LaYGeSe [R3m] was studied in DFT-PBEsol, where its elastic Debye temperature equals 273.7 K.